Formula  Space group  System  Theory  Remark  Conduction-band effective mass [m_e]
Al3CrHg2O8  R-3m  -  GGA-PBEsol  -  0.23
Lu2Pb2O5  P4/mmm  -  HISS+SOC  -  0.33
Cs2Cu2Cd2Se3S  Cm  +2.25% uniaxial strain along [100]  GGA-PBEsol  -  0.28
TaLu2N3O  Immm  -  HISS  -  0.27
NaCsBr2  P4/nmm  (001) biaxial strain, ε = -0.75%  GGA-PBEsol  -  0.35
TlKMg2Cs2Te4  Cm  [100], [010] shear strain component = +1.5%  r²SCAN  -  0.69
Si2H2Cl4  P2_1/c  -  PBEsol+D3(BJ)  -  1.69
C6H16O4P2  P-1  P = 2 GPa  rVV10  -  1.02
CrSnInCl6  P3  [1-100], [11-20] shear strain component = +3%  HSE  doubtful  1.42
ZnSrO2  R-3m  (10-10) biaxial strain, ε = +1%  HSE  -  0.52
Al3Ga5N8  R3m  -  GGA-PBEsol  -  0.22
TiCdTl2S4  I-42m  -  GGA-PBEsol  -  0.32
Lu8O8H7F  R3m  -  GGA-PBEsol  -  0.84
CdPb3Te4  R-3m  (0001) biaxial strain, ε = +2.4%  r²SCAN  -  0.15
C4H7BrINTe2  Cc  P = 3 GPa  MS-B86bl  -  1.75
MgCd7S4Se4  P3m1  -  r²SCAN  -  0.14
C16H48Ge4Al2P2  P-1  -  HSE06+D3  doubtful  3.79
Mg3P2O8  Cmce  -  MS-PBEl  -  0.44
PbRb2Te2  Ibam  (001) biaxial strain, ε = +0.75%  r²SCAN  -  0.96
Ga2Te5  I4/m  +3.38% shear strain between [001] and [100]  optB88-vdW  doubtful  0.19
HgCu2SiS2TeSe  P1  (001) biaxial strain, ε = -3%  HSE  -  0.16
ZrCdF6  Cmme  -  LDA  -  0.64
PdBaO3  P6_3/mmc  -  HSE  -  0.96
NiSr3O4  Pm-3m  -  r²SCAN  not the ground state; doubtful  1.35